{"compound": "CH3CH2I(ads) → CH2CH2I(ads) + H(ads) on Ru(0001) with 0.6 nm⁻² of preadsorbed para-cymene", "system": "1.59 nm² cell, cymene: p-cymene", "method": "rev-vdW-DF2", "remark": "this method missed its lab check on clean surfaces' barriers; the saddle is mainly another motion than the bond's breaking; a reactant or product has no intact minimum; further bonds break past the saddle", "activation barrier from the adsorbed reactant [eV]": 0.19}
{"compound": "gaseous SnMe(NMe2)3", "system": "name: tris(dimethylamido)(methyl)tin", "method": "binary-encounter-Bethe (BEB) theory on G0W0 levels//ωB97X-D3(BJ)", "remark": "not checked against measurements", "electron-impact ionization rate coefficient (Maxwellian electrons, kT = 2 eV) [m³/s]": 1.4e-15, "electron-impact ionization rate coefficient (Maxwellian electrons, kT = 3 eV) [m³/s]": 8.8e-15, "electron-impact ionization rate coefficient (Maxwellian electrons, kT = 5 eV) [m³/s]": 5e-14, "electron-impact ionization rate coefficient (Maxwellian electrons, kT = 10 eV) [m³/s]": 2.5e-13}
{"compound": "Mo2C", "space_group": "Pbcn", "system": "cleavage on the (100) plane, ζ-Fe2N-type structure, axes a < c < b, a cut that shares one atomic plane's atoms between the two sides, with C outermost on both sides", "method": "r2SCAN+rVV10 on r2SCAN geometries", "remark": "not checked against measurements; this cut was chosen for its relaxed work, and a flat one may break fewer bonds", "rigid work of separation (both faces together, unrelaxed) [J/m²]": 7.82, "peak traction (in rigid separation, estimated at r2SCAN's peak opening) [GPa]": 51.2}
{"compound": "the reactant complex of the gas-phase protolysis Rh(hfac)(CO)2 + HN(CH3)2 → Rh(N(CH3)2)(CO)2 + Hhfac", "system": "singlet; Hhfac: hexafluoroacetylacetone (enol), hfac: hexafluoroacetylacetonate", "method": "PBE0-D3(BJ)//ωB97X-D3(BJ)", "remark": "not checked against measurements", "enthalpy at 298 K relative to the separated reactants [kJ/mol]": -39.7}
{"compound": "P substituting for Rh at the coincidence interface of RhAl(110) with O-terminated α-quartz SiO2(0001)", "system": "one solute atom per 1.25 nm², matched at 10:6 surface cells, rotated by 0°, SiO2 strained by 0.9% and -1.1%", "method": "RPBE", "remark": "the same calculation in r2SCAN missed its lab check; an idealized interface, with no sites tried inside the SiO2; the partner has distorted; a lower, rearranged form isn't counted; the conductor would break within itself first; the fracture surfaces are metastable; the bare oxygen-rich face may have a lower form", "Rice-Wang change in the work of separation per solute atom (negative if embrittling) (solute on the RhAl fracture surface) [eV]": 1.53}
{"compound": "loss of one H atom from adsorbed CH3OH to the Rh(211) surface, leaving CH2OH* and H*, at a chlorine precoverage of 5.6 atoms per nm²", "system": "1.07 nm² cell", "method": "harmonic transition-state theory on r2SCAN+rVV10//rev-vdW-DF2", "remark": "the same calculation in rev-vdW-DF2 missed its lab check on clean surfaces' barriers; the barrier may be too high, as the path starts above the reactants' lowest state; any barrier to entering the layer is left out; the slab's lower magnetic state isn't used", "log10 of the reaction probability per collision from the gas (300 °C, if the layer doesn't block it)": -1.9}
{"compound": "tetragonal O3SrTi", "system": "Co on the Ti site, charge -1, spin 2, about C1 symmetry, nucleus: Ti with 6 O at 1.87 to 2.04 Å, 3.88 Å from the atom with the most spin", "method": "r2SCAN on HSE06 geometries", "remark": "not checked against measurements; the ground state is unsure; some of the distortion may be the host's own", "quadrupole coupling eQVzz/h of ⁴⁷Ti [MHz]": -13.7}
{"compound": "clean (111) surface of palladium", "system": "surface Pd atom (bonded to 9 Pd, and to Mo of the adsorbate; level with the adsorbate-free surface's top heavy atom; one of 2 alike) beside the adsorbed product of the step MoCl5 → MoCl4* + Cl*, coverage 0.95 per nm²", "method": "r2SCAN ΔSCF on r2SCAN+rVV10 geometries", "remark": "its lab check passed, but had no case like this; may be in another magnetic state; the product may have lower forms", "core-level Pd 3d5/2 binding energy (from the Fermi level, calibrated to one measured line) [eV]": 334.80, "core-level Pd 3d5/2 binding-energy shift (relative to the substrate's own line) [eV]": -0.28, "initial-state part of the Pd 3d5/2 shift (relative to the substrate's own line) [eV]": -0.47, "final-state (screening) part of the Pd 3d5/2 shift (relative to the substrate's own line) [eV]": 0.19}
{"compound": "Al3Os2", "space_group": "I4/mmm, #139", "system": "self-supporting film (orientation (110), thickness 0.88 nm), 4 atomic layers", "method": "RPBE on rescaled r2SCAN geometries", "density of states at the Fermi level [states/(eV atom)]": 0.855}
{"compound": "a-HfO2/a-InGaZn4O7 stack", "system": "Zn atom (bonded to 4 O at 1.95 to 2.06 Å; 2.6 Å from the defect's centre; 1.8 Å into the amorphous InGaZn4O7 from the interface) at an O vacancy (charge +2; 0.6 Å into the amorphous InGaZn4O7 from the interface) in a stack", "method": "HSE", "remark": "one small model of the interface; includes a wider rearrangement of the stack", "intrinsic-atomic-orbital (IAO) charge of Zn (ground state) [e]": 1.49}
{"compound": "clean GaAs(110) surface", "system": "surface Ga atom (bonded to 3 As, and to Cl of the adsorbate; 0.6 Å below the adsorbate-free surface's top heavy atom) beside intact adsorbed Cl2, coverage 0.74 per nm²", "method": "r2SCAN ΔSCF on r2SCAN+rVV10 geometries", "remark": "its lab check passed, but had no case like this; its calibration, in a metal, may not carry over; at best metastable, as a reacted form is lower", "core-level Ga 2p3/2 binding energy (from the vacuum level of the adsorbate-free surface, calibrated to one measured line) [eV]": 1122.09}
{"compound": "alpha-cristobalite SiO2(101) with mixed OSiMe3/OH termination (2.4 and 2.4 groups/nm², respectively)", "system": "band of the antisymmetric C-H stretch of CH3 bonded to Si (10 modes per cell) at the reacting site after the step O-H* + SiMe3(NMe2) → O-SiMe3* + HNMe2, 1.6 nm² cell", "method": "rev-vdW-DF2", "remark": "one of several forms of this termination; the product may have lower forms", "mean length of the stretching bonds [Å]": 1.102}
{"compound": "a Si dangling bond (backed by one Ge, one O and one Si) near the interface of SiO2 on Si0.5Ge0.5(001) strained to Si", "system": "0.7 Å into the Si0.5Ge0.5 from interface 2, total charge -1, reaction: Si-H + H in a bond of the channel → bare Si + H2", "method": "r2SCAN + harmonic transition-state theory", "remark": "one path at one site in one model; the bonds that change differ from those named; the products have a lower arrangement; only H's modes are counted, with one too many at the saddle; no tunnelling; the same calculation in HSE06 missed its lab check", "kinetic isotope effect on the reverse rate, hydrogen over deuterium (at 125 °C)": 2.0, "kinetic isotope effect on the reverse rate, hydrogen over deuterium (at 400 °C)": 1.6}
{"compound": "pristine bixbyite Sc2O3(111) surface", "system": "ligand transfer O* + CCl4 → O-CCl3* + Cl*, which hands Cl to a top Sc atom (originally bonded to 5 O), 1.67 nm² cell", "method": "r2SCAN+rVV10", "remark": "not checked against measurements", "adsorption energy before reaction (negative if bound) [eV]": -0.94}
{"compound": "alpha-Al2O3", "space_group": "R-3c, #167", "system": "Ga–N complex (Ga_{Al}–N_{O}), in its lowest form at each charge", "method": "HSE", "remark": "the supercell may bias an open shell's anisotropy; not checked against measurements", "slope of the formation energy with tensile biaxial strain in the (001) plane (charge 0) [meV/%]": -143, "slope of the formation energy with tensile strain under uniaxial stress along [100] (charge 0, minimum over orientations) [meV/%]": -75, "slope of the formation energy with tensile strain under uniaxial stress along [100] (charge 0, maximum over orientations) [meV/%]": -33}
{"compound": "aqueous-phase attack of the OH⁻ ion that cleaves the Si–N bond of SiF3-NHSiH3 (a cluster representing silicon nitride)", "system": "4 further explicit waters, etchant at 1 mol/L, associative path", "method": "r2SCAN-D4/SMD//B3LYP-D4", "remark": "this method missed its lab check; ωB97M-V's Si-N barriers are far below those from measured etch rates", "Gibbs energy barrier at 25 °C (largest rise from the reactants or any minimum reached first) [kJ/mol]": 45.5, "log10 of the Eyring rate per bond in s⁻¹ (25 °C, 1 mol/L of etchant)": 4.8}
{"compound": "4H-CSi", "system": "interstitial Ru atom, 4H polytype, charge +1, spin 1/2, about Cs symmetry, nucleus: Ru with 6 Si at 2.14 to 2.63 Å and 6 C at 2.19 to 2.35 Å, part of the defect and with the most spin", "method": "PBEsol on HSE06 geometries", "remark": "not checked against measurements", "quadrupole coupling eQVzz/h of ¹⁰¹Ru [MHz]": -69.5}
{"compound": "reaction Ru(dmbd)(CO)3* → Ru(CH3C(CH2)C(CH2)CH2)(CO)3* + H* on Al-terminated RuAl(100) precovered with 22.3 Ru per nm²", "system": "1.61 nm² cell, dmbd: 2,3-dimethylbutadiene", "method": "r2SCAN+rVV10//rev-vdW-DF2", "remark": "the same calculation in rev-vdW-DF2 missed its lab check on clean surfaces' barriers; may include the slab's own magnetism; the search may have missed a lower arrangement of the layer", "energy of the transition state relative to the gas-phase reactant [eV]": -5.18}
{"compound": "non-crystalline In–Ga–Zn oxide with [In]:[Ga]:[Zn] = 1:3:6", "system": "Zn atom (bonded to 4 O; 3.24 Å from the defect) at an O vacancy (charge 0; the missing O was bonded to 3 In and 1 Zn; nearest metals In at 2.0 Å, Zn at 2.4 Å, In at 2.5 Å, In at 2.5 Å and In at 3.0 Å)", "method": "LAK on r2SCAN geometries", "remark": "such values missed their lab check; a learned potential made the glass; it may ionize in a larger cell", "quadrupole coupling C_Q of ⁶⁷Zn [MHz]": 20.8}
{"compound": "α-GaN", "system": "Al–B complex (Al_{Ga}–B_{Ga}), charge +1, spin 1/2, about Cs symmetry, nucleus: Ga with 4 N at 1.93 to 2.05 Å, 5.21 Å from the atom with the most spin", "method": "DD-PBE0 on HSE06 geometries", "remark": "the isotropic part lacks core polarization", "isotropic ⁶⁹Ga hyperfine coupling a [MHz]": -7.96, "axial ⁶⁹Ga hyperfine coupling b (A∥ = a + 2b) [MHz]": 1.31}
{"compound": "rhombohedral BaO3Ti", "space_group": "R3m, #160", "system": "Ce on the Ti site", "method": "HSE", "remark": "this charge state isn't settled", "distance from the Ce atom to its nearest neighbour, O (charge +1) [Å]": 2.15, "displacement of the Ce atom from the lattice site (charge +1) [Å]": 0.20, "distance from the Ce atom to its nearest neighbour, O (charge 0) [Å]": 2.15, "displacement of the Ce atom from the lattice site (charge 0) [Å]": 0.20}
{"compound": "diamond-cubic Ge", "space_group": "Fd-3m, #227", "system": "Al–N complex (Al_{Ge}–N_{Ge}), in its lowest form at each charge", "method": "DD-r2SCAN", "lowest principal value of the elastic dipole (positive if it expands the crystal) (charge 0) [eV]": -12.6, "middle principal value of the elastic dipole (positive if it expands the crystal) (charge 0) [eV]": -11.4, "highest principal value of the elastic dipole (positive if it expands the crystal) (charge 0) [eV]": -11.4}
{"compound": "bare θ-TaN(0001), ending in Ta", "system": "surface Ta atom (bonded to 3 N, and to Ru of the adsorbate; level with the adsorbate-free surface's top heavy atom; one of 3 alike) beside reacted RuO4 (split into Ru (on Ta) and 4 × O (on Ta)), coverage 1.12 per nm²", "method": "PBEsol ΔSCF on r2SCAN+rVV10 geometries", "remark": "its lab check passed, but had no case like this; the surface is metastable, as it has a lower form; its calibration, in a metal, may not carry over; other products may be lower", "core-level Ta 4f7/2 binding energy (from the Fermi level, calibrated to one measured line) [eV]": 22.75}
{"compound": "P63mc 4H-SiC with 1.56% substitution of Si by Mn (7.6×10²⁰ cm⁻³)", "system": "periodic array of neutral dopants, site beside 4 C (quasi-cubic), at the undoped r2SCAN lattice, site symmetry 3m, no spin-orbit coupling", "method": "r²SCAN", "remark": "not checked against measurements; another form is close in energy, and other methods may prefer it", "mean energy of the lowest minority-spin Mn d level in the conduction band (above the valence band edge) [eV]": 2.71, "bottom of the lowest minority-spin Mn d level in the conduction band (above the valence band edge) [eV]": 2.55, "top of the lowest minority-spin Mn d level in the conduction band (above the valence band edge) [eV]": 2.88, "filling of the lowest minority-spin Mn d level in the conduction band [%]": 0.0, "share on Mn of the lowest minority-spin Mn d level in the conduction band [%]": 73}